Simulation summary

According to ωB97X-D3(BJ), gaseous Pt(CO)2⁻ (doublet, anion of: dicarbonylplatinum) has a net atomic charge of platinum in the Hirshfeld scheme of -0.28 e, a Hirshfeld fragment charge of each CO ligand of -0.36 e, a Pt Hirshfeld spin population of 0.18 and a Hirshfeld α − β electron population per carbonyl ligand of 0.41.
According to ωB97X-D3(BJ), gaseous PtCl2(CO)2⁺ (doublet, cation of: dicarbonyldichloroplatinum) has a net atomic charge of platinum in the Hirshfeld scheme of 0.51 e, a charge on each chlorine atom by Hirshfeld partitioning of -0.01 e, a Hirshfeld fragment charge of each CO ligand of 0.26 e, a Pt Hirshfeld spin population of 0.44, a spin population (Hirshfeld) of each chlorine atom of 0.29 and a Hirshfeld α − β electron population per carbonyl ligand of -0.01.
At the ωB97X-D3(BJ) level, gaseous PtOCl2 (name: dichlorooxoplatinum) (remark: a ground state's spin is unsure) shows a net atomic charge of platinum in the Hirshfeld scheme of 0.56 e, a net atomic charge of oxygen in the Hirshfeld scheme of -0.12 e, a charge on each chlorine atom by Hirshfeld partitioning of -0.22 e, a Pt Hirshfeld spin population of 0.82, an O Hirshfeld spin population of 0.98 and a spin population (Hirshfeld) of each chlorine atom of 0.10.
According to ωB97X-D3(BJ), gaseous Pt(OH)2⁻ (doublet, anion of: dihydroxoplatinum) has a net atomic charge of platinum in the Hirshfeld scheme of -0.21 e, a Hirshfeld charge per hydroxo ligand of -0.40 e, a Pt Hirshfeld spin population of 0.75 and a Hirshfeld Nα − Nβ for each hydroxo ligand of 0.12.
At the ωB97X-D3(BJ) level, gaseous PtF3⁺ (triplet, cation of: platinum trifluoride) (remark: a ground state's spin is unsure) shows a net atomic charge of platinum in the Hirshfeld scheme of 1.14 e, a min. signed Hirshfeld charge on one F atom of -0.05 e, a max. Hirshfeld charge on one F atom of -0.04 e, a Pt Hirshfeld spin population of 1.19, a lowest Hirshfeld atomic spin density among the F atoms of 0.13 and a maximum Hirshfeld spin population on a single F atom of 0.34.
At the ωB97X-D3(BJ) level, gaseous PtBr2 (name: platinum dibromide) shows a net atomic charge of platinum in the Hirshfeld scheme of 0.21 e, a charge on each bromine atom by Hirshfeld partitioning of -0.11 e, a Pt Hirshfeld spin population of 1.23 and a spin population (Hirshfeld) of each bromine atom of 0.39.
According to ωB97X-D3(BJ), gaseous Pt(CO)2(SMe2)⁻ (doublet, anion of: dicarbonyl(dimethyl sulfide)platinum) has a net atomic charge of platinum in the Hirshfeld scheme of -0.16 e, a Hirshfeld fragment charge of each CO ligand of -0.40 e, a Hirshfeld charge on the dimethyl sulfide ligand of -0.04 e, a Pt Hirshfeld spin population of 0.21, a minimum Hirshfeld spin population of an individual coordinated CO of 0.31 and a highest Hirshfeld spin population on one carbonyl ligand of 0.34.